Calculated properties

The etch step Cl(g) → Cl (on the site's own Ge), with none of the surface's bonds parted, though Ge-Ge is stretched to 3.0 Å (the first reaction of Cl• near the Ge-Si dimer bond of (*Ge)2(*SiCl)GeCl) on Si0.5Ge0.5(100) (2×1) reconstruction with one Cl on each atom of the dimers (r(Ge–Cl) 2.16 Å, r(Ge–Ge) 2.44 and 2.45 Å, r(Ge–Si) 2.47 Å in the initial state, 1.22 nm² cell) was studied in r²SCAN+rVV10 (remark: a structure isn't fully relaxed; its electronic state is in doubt; one random arrangement of the alloy), where its d(Ge–Cl) of the new bond in the product equals 2.24 Å.
Within harmonic transition-state theory on rev-vdW-DF2, the step HCOOH* → HCOO* + H* on hfac-precovered Ru(0001) (1.3 hfac/nm²) (1.59 nm² cell, hfac: hexafluoroacetylacetonate) (remark: this method missed its lab check on clean surfaces' barriers) is found to have a log10 of the reverse rate constant in s⁻¹ at 300 °C, per site at unit coverages of 1.8.
Within DFT-r2SCAN, an O atom (bonded to 2 In and 1 Ga; 3.16 Å from the defect) at an O vacancy holding one H (charge -1; as H on metal; the missing O was bonded to 3 In and 1 Zn; nearest metals In at 1.9 Å, Zn at 2.2 Å, In at 2.3 Å, In at 2.5 Å and Ga at 3.2 Å) in amorphous In-Ga-Zn-O (In:Ga:Zn = 4:1:1) (remark: such values missed their lab check; a learned potential made the glass; it may ionize in a larger cell; metals trap two of the electrons, and in HSE06 such forms are almost never as stable as charge +1) is found to have a ¹⁷O C_Q of 4.06 MHz and an asymmetry parameter of the nuclear quadrupole interaction of 0.27.
interstitial H near the interface of pseudomorphic Al0.5Ga0.5N on GaN(0001) (6.3 Å into the Al0.5Ga0.5N from interface 1, the Ga face, (0001), of GaN against Al0.5Ga0.5N, bonded to 1 Ga + 1 N at charge +1, bonded to 1 Al + 2 Ga at charge -1, Fermi level at the VBM of GaN, against H2 molecules) was studied in DFT-r2SCAN (remark: one site in one model; the H stays a proton, with its electrons on the stack's own atoms; not checked against measurements), where its formation energy for a defect charge of 0 equals 2.91 eV.
Within r²SCAN+rVV10, Zn_5 on clean GaN(10-10) (most favorable stacked or standing-up configuration) is found to have a shortest Zn-Zn distance in the cluster of 2.47 Å, a d_min(N_surf) of 1.98 Å, a Bader charge transfer from the cluster to the support (positive when the cluster loses electrons) of 1.17 e, a net Hirshfeld spin moment of the cluster of 0.0 Bohr magnetons and a metal–support adhesion energy of the whole cluster, with the free cluster held in its adsorbed shape (positive if bound) of 5.59 eV.
Within RPBE//r²SCAN+rVV10, the reaction H2S(g) → SH* + H* (dissociative adsorption; SH goes to the Al atom and H to the As atom) at two bonded surface atoms (bare Al and bare As) on clean AlAs(110) surface (simulation cell of area 1.36 nm²) (remark: r2SCAN+rVV10 missed its lab check on barriers) is found to have an E_act (adsorbed reactants → TS) of 0.85 eV, a transition state energy E_TS referenced to the non-interacting reactants of 0.36 eV and an E_a,rev of 1.06 eV.
Within r²SCAN+rVV10, the band of the bend of OH bonded to Si (mixed with the Si-O stretch of O bonded to Hf and Si; the lower in wavenumber of 2 such; one mode per cell) at the reacting site after the step Hf-O-H* + SiH(NMe2)3 → Hf-O-SiH(NMe2)2* + HNMe2 (earlier: HfCl4 binds at O-H and loses Cl as HCl, then H2O replaces the grafted group's Cl with OH, releasing HCl (three times)) on α-cristobalite SiO2(101) with 4.9 single silanols per nm² (1.6 nm² cell) (remark: such values missed their lab check in r2SCAN+rVV10; the product may have lower forms) is found to have a band position (harmonic approximation) of 1042 cm^-1.
Within r²SCAN-D4/SMD//B3LYP-D4, the aqueous cleavage of the Si-H bond of Si-H at a corner of a ten-atom cage cut from silicon and capped with H, as on a (111) face (a cluster model of silicon) by F⁻ with NH4⁺ (associative alternative to the most favorable pathway found, 1 M etchant as a preformed complex, 3 added explicit waters) (remark: this method missed its lab check; rough, as a constrained structure stands in for a saddle) is found to have a ΔG‡ at 25 °C (maximum rise in G from the reactants or any prior minimum) of 126.5 kJ/mol.
Within HISS, interstitial F near the a-Al2O3/a-InGaZn4O7 interface (0.1 Å from interface 1 in a-Al2O3, coordinated by 1 Al and 1 Zn in the +1 charge state and by 2 Al in the -1 charge state) (remark: one site in one model; a metastable level in HSE06; includes a wider rearrangement of the stack; the defect moves or rebonds away from this site; not converged with the cell's size; the same calculation in HSE06 missed its lab check) is found to have a thermodynamic transition level ε(0/-1) relative to the valence band maximum of amorphous InGaZn4O7 of 1.05 eV.
gaseous SnF2Cl2 (name: dichlorodifluorotin) was studied in binary-encounter-Bethe (BEB) theory on G0W0 levels//ωB97X-D3(BJ) (remark: not checked against measurements), where its σ_ion (total, electron impact, 200 eV) equals 9.21 Å², its σ_ion (total, electron impact, 500 eV) equals 5.58 Å² and its σ_ion (total, electron impact, 1000 eV) equals 3.43 Å².
The band of the N-H stretch of NH bonded to three Al (one mode per cell) at the reacting site after the step N-H* + N-Hf(NH2)3* → (N)2Hf(NH2)2* + NH3 (earlier: HfCl4 binds at N-H and loses Cl as HCl, then NH3 replaces the grafted group's Cl with NH2, releasing HCl (three times)) on AlN(10-10), with one NH2 on each top Al and one H on each top N (0.9 nm² cell) was studied in rev-vdW-DF2 (remark: the product may have lower forms), where its band position (harmonic approximation) equals 3266 cm^-1.
the gas-phase abstraction reaction of WF6 with GeH3 to give WF5 and GeH3F was studied in CCSD(T)//ωB97X-D3(BJ) (remark: the same calculation in ωB97M-V missed its lab check on activation energies; strong spin-orbit coupling is left out; its basis overbinds saddles with such heavy atoms, so the barrier is probably too low), where its enthalpy of activation at 298 K (doublet pathway, from separated reactants) equals 22.2 kJ/mol.
diffusion of the Ni self-interstitial along the coincidence interface of Si-terminated NiSi2(111) with O-terminated α-quartz SiO2(0001) (matched at 7:4 surface cells, rotated by 19.1°, SiO2 strained by 2.4% and 2.4%) was studied in DFT-PBEsol (remark: the same calculation in r2SCAN missed its lab check; an idealized interface), where its defect segregation energy, E_seg, from the NiSi2 bulk to the boundary (negative for attraction) equals -1.39 eV.
Within RPBE, a threefold-coordinated In atom (two P neighbors, one O neighbor, one dangling bond) near the Al2O3/In-terminated InP(001) interface (0.4 Å into the InP from interface 2, the lower cation-terminated (001) face of InP against Al2O3, total charge 0, reaction: In-H → H in one of that atom's back bonds) (remark: one path at one site in one model; the bonds that change differ from those named; not checked against measurements) is found to have a forward reaction barrier of 1.16 eV.
Within DFT-r2SCAN, interstitial Cl near the interface of amorphous SiO2 on amorphous InGaZnO4 (0.1 Å into the amorphous InGaZnO4 from interface 2, bonded to 1 O at charge +1, bonded to 1 In + 1 Si at charge -1) (remark: one site in one model; a metastable level in HSE06; the glass itself may hold the carrier; the same calculation in HSE06 missed its lab check) is found to have a thermodynamic transition level ε(+1/0) relative to the valence band maximum of amorphous InGaZnO4 of 0.93 eV and a thermodynamic transition level ε(0/-1) relative to the valence band maximum of amorphous InGaZnO4 of 0.22 eV.
Within TASK on r²SCAN+rVV10 geometries, the short-circuited Mo(110)/Pca2_1-ZrO2(001)/Mo(110) heterostructure (8 cation planes thick, bcc Mo strained to fit the film, abrupt single-domain model, polarization counted from cubic fluorite, with 1/2 O added and 1/2 H added for each outermost cation at its top interface, at the bottom electrode) (remark: the same calculation in r2SCAN+rVV10 missed its lab check; includes any change in the interface's bonding) is found to have an electron barrier change ΔΦ_n upon polarization switching (away from the electrode minus toward it) of 0.03 eV.
An O atom (bonded to 4 In; 3.98 Å from the defect) at an O vacancy (charge 0; the missing O was bonded to 1 In and 3 Zn; nearest metals In at 1.9 Å, Zn at 2.0 Å, Zn at 2.3 Å, Zn at 2.4 Å and In at 2.9 Å) in amorphous In-Zn oxide (In:Zn = 1:1) was studied in DFT-r2SCAN (remark: such values missed their lab check; a learned potential made the glass; it may ionize in a larger cell), where its ¹⁷O C_Q equals 2.45 MHz and its asymmetry parameter of the nuclear quadrupole interaction equals 0.64.
Gold at an interstitial site (Au(i)) in ZnSe was studied in DFT-r2SCAN, where its Bader charge on Au for defect charge state q = +1 equals -0.12 e.
The band of the rock of CH3 bonded to Si (the highest in wavenumber of 4 such; one mode per cell) at the reacting site after the step SiMe3(NMe2) → SiMe3* + NMe2* on adsorbate-free InP(110) (simulation cell of 1.5 nm²) was studied in DFT-PBEsol (remark: not checked against measurements; the product may have lower forms; rough, from few k-points), where its infrared intensity per cell, sum of the two in-plane polarizations equals 78 km/mol.
a 6-atom Sn cluster on β-Si3N4(10-10) with 4.5 NH2 and 4.5 NH per nm² (unreacted adsorbed state) was studied in rev-vdW-DF2 (remark: the same calculation in r2SCAN+rVV10 missed its lab check; the flat form isn't level), where its E_upright/heaped − E_flat equals -1.31 eV.
The fluorine–scandium complex (F(O)–Sc(Zr)) in monoclinic ZrO2 in P21/c (charge +1, spin 1/2, on the O site with 3 Zr at a mean 2.09 Å, about C1 symmetry, nucleus: Zr with 7 O at 2.05 to 2.24 Å, 2.19 Å from the atom with the most spin) was studied in DFT-HSE06 (remark: the isotropic part is numerically unsure by about 3 MHz; the isotropic part lacks core polarization), where its isotropic ⁹¹Zr HFCC equals 10.5 MHz.
an O vacancy with 2 N in place of 2 O beside it near the interface of amorphous Al2O3 on bixbyite In2O3(001) (distance to interface 1: 0.0 Å, bixbyite In2O3 side) was studied in DFT-HSE06 (remark: one site in one model; involves a charge at which two N have bonded as N2 or its anion; includes a wider rearrangement of the stack; this method missed its lab check), where its +6/+4 transition level above the VBM of bixbyite In2O3 equals 1.18 eV.
An ordered monolayer of the carboxylic acid C12H24O2 (R-COOH → RCOO* + H*, R = undecyl, H* on a surface anion) on rutile SnO2, clean (110) surface (2-molecule cell, 4.66 molecules/nm²) was studied in r²SCAN+rVV10 on rev-vdW-DF2 geometries (remark: this kind of calculation missed its lab check; sensitive to the slab's thickness; such changes were mostly too negative; not every molecule is bonded to the surface; protons moved, so the layer isn't quite the equation's product), where its work function shift relative to the uncoated surface, from the vacuum potential step in the absence of band bending equals -2.14 eV.
gaseous Sc(OEt)3 (name: triethoxoscandium) was studied in binary-encounter-Bethe (BEB) theory on Hartree-Fock orbitals with an ωB97M-V threshold (remark: not checked against measurements), where its σ_ion (total, electron impact, 10 eV) equals 0.0730 Å², its σ_ion (total, electron impact, 12 eV) equals 0.510 Å², its σ_ion (total, electron impact, 15 eV) equals 2.30 Å², its σ_ion (total, electron impact, 20 eV) equals 7.17 Å², its σ_ion (total, electron impact, 30 eV) equals 14.8 Å² and its σ_ion (total, electron impact, 50 eV) equals 21.7 Å².